First-principles data

According to r2SCAN+rVV10, Ba7Br2Cl12 (space group P-6) has a vibrational Helmholtz energy A_vib at 50 K of 21 meV per atom, a vibrational Helmholtz energy A_vib at 100 K of 15 meV per atom, a vibrational Helmholtz energy A_vib at 200 K of -12 meV per atom, a vibrational Helmholtz energy A_vib at 298 K of -50 meV per atom, a vibrational Helmholtz energy A_vib at 600 K of -212 meV per atom and a vibrational Helmholtz energy A_vib at 1000 K of -486 meV per atom. According to DFT-r2SCAN, Sr₄PdO₆ (space group R-3c, #167) has a vibrational Helmholtz energy A_vib at 50 K of 52 meV per atom, a vibrational Helmholtz energy A_vib at 100 K of 50 meV per atom, a vibrational Helmholtz energy A_vib at 200 K of 38 meV per atom, a vibrational Helmholtz energy A_vib at 298 K of 18 meV per atom, a vibrational Helmholtz energy A_vib at 600 K of -83 meV per atom and a vibrational Helmholtz energy A_vib at 1000 K of -275 meV per atom. At the r2SCAN+rVV10 level, SrMg₅Sb₄ (space group P-3m1, #164) shows a vibrational Helmholtz energy A_vib at 50 K of 27 meV per atom, a vibrational Helmholtz energy A_vib at 100 K of 22 meV per atom, a vibrational Helmholtz energy A_vib at 200 K of 1 meV per atom, a vibrational Helmholtz energy A_vib at 298 K of -33 meV per atom, a vibrational Helmholtz energy A_vib at 600 K of -177 meV per atom and a vibrational Helmholtz energy A_vib at 1000 K of -428 meV per atom. At the r2SCAN+U level, CrSnAsO₆ (space group P4₂nm, #102) shows a vibrational Helmholtz energy A_vib at 50 K of 80 meV per atom, a vibrational Helmholtz energy A_vib at 100 K of 79 meV per atom, a vibrational Helmholtz energy A_vib at 200 K of 73 meV per atom, a vibrational Helmholtz energy A_vib at 298 K of 61 meV per atom, a vibrational Helmholtz energy A_vib at 600 K of -8 meV per atom and a vibrational Helmholtz energy A_vib at 1000 K of -155 meV per atom. At the r2SCAN+U level, CrZrSnO₆ (space group P4₂nm, #102) shows a vibrational Helmholtz energy A_vib at 50 K of 69 meV per atom, a vibrational Helmholtz energy A_vib at 100 K of 68 meV per atom, a vibrational Helmholtz energy A_vib at 200 K of 60 meV per atom, a vibrational Helmholtz energy A_vib at 298 K of 46 meV per atom, a vibrational Helmholtz energy A_vib at 600 K of -35 meV per atom and a vibrational Helmholtz energy A_vib at 1000 K of -196 meV per atom. According to DFT-r2SCAN, fluorapatite (pentacalcium fluoride triphosphate) has a vibrational Helmholtz energy A_vib at 50 K of 81 meV per atom, a vibrational Helmholtz energy A_vib at 100 K of 80 meV per atom, a vibrational Helmholtz energy A_vib at 200 K of 71 meV per atom, a vibrational Helmholtz energy A_vib at 298 K of 55 meV per atom, a vibrational Helmholtz energy A_vib at 600 K of -26 meV per atom and a vibrational Helmholtz energy A_vib at 1000 K of -186 meV per atom. According to DFT-r2SCAN, Na3RhCl6 (space group P-31c) has a vibrational Helmholtz energy A_vib at 50 K of 31 meV per atom, a vibrational Helmholtz energy A_vib at 100 K of 27 meV per atom, a vibrational Helmholtz energy A_vib at 200 K of 8 meV per atom, a vibrational Helmholtz energy A_vib at 298 K of -23 meV per atom, a vibrational Helmholtz energy A_vib at 600 K of -158 meV per atom and a vibrational Helmholtz energy A_vib at 1000 K of -397 meV per atom. According to DFT-r2SCAN, praseodymium oxytelluride (space group I4/mmm, #139) has a vibrational Helmholtz energy A_vib at 50 K of 42 meV per atom, a vibrational Helmholtz energy A_vib at 100 K of 38 meV per atom, a vibrational Helmholtz energy A_vib at 200 K of 21 meV per atom, a vibrational Helmholtz energy A_vib at 298 K of -6 meV per atom, a vibrational Helmholtz energy A_vib at 600 K of -130 meV per atom and a vibrational Helmholtz energy A_vib at 1000 K of -351 meV per atom. According to DFT-r2SCAN, YRuSi (space group Pnma) has a vibrational Helmholtz energy A_vib at 50 K of 36 meV per atom, a vibrational Helmholtz energy A_vib at 100 K of 33 meV per atom, a vibrational Helmholtz energy A_vib at 200 K of 18 meV per atom, a vibrational Helmholtz energy A_vib at 298 K of -9 meV per atom, a vibrational Helmholtz energy A_vib at 600 K of -131 meV per atom and a vibrational Helmholtz energy A_vib at 1000 K of -352 meV per atom. According to r2SCAN+rVV10, Ag₂ZnSiTe₄ (space group I-42m, #121) has a vibrational Helmholtz energy A_vib at 50 K of 22 meV per atom, a vibrational Helmholtz energy A_vib at 100 K of 15 meV per atom, a vibrational Helmholtz energy A_vib at 200 K of -14 meV per atom, a vibrational Helmholtz energy A_vib at 298 K of -53 meV per atom, a vibrational Helmholtz energy A_vib at 600 K of -219 meV per atom and a vibrational Helmholtz energy A_vib at 1000 K of -498 meV per atom. According to r2SCAN+rVV10, Ag₂HgSnS₄ (space group I-42m, #121) has a vibrational Helmholtz energy A_vib at 50 K of 28 meV per atom, a vibrational Helmholtz energy A_vib at 100 K of 20 meV per atom, a vibrational Helmholtz energy A_vib at 200 K of -6 meV per atom, a vibrational Helmholtz energy A_vib at 298 K of -44 meV per atom, a vibrational Helmholtz energy A_vib at 600 K of -201 meV per atom and a vibrational Helmholtz energy A_vib at 1000 K of -468 meV per atom. According to DFT-r2SCAN, GdMoN3 (space group C2/c) has a vibrational Helmholtz energy A_vib at 50 K of 70 meV per atom, a vibrational Helmholtz energy A_vib at 100 K of 68 meV per atom, a vibrational Helmholtz energy A_vib at 200 K of 57 meV per atom, a vibrational Helmholtz energy A_vib at 298 K of 39 meV per atom, a vibrational Helmholtz energy A_vib at 600 K of -52 meV per atom and a vibrational Helmholtz energy A_vib at 1000 K of -226 meV per atom.